Computed values

Formula; Space group; Case; Theory; Surface energy γ [J/m^2]
CaTi2O4(1 3 0) surface; Cmcm, no. 63; -; r²SCAN+rVV10; 1.32
Ca2PCl; R-3m; (10-17) surface; r²SCAN+rVV10; 0.61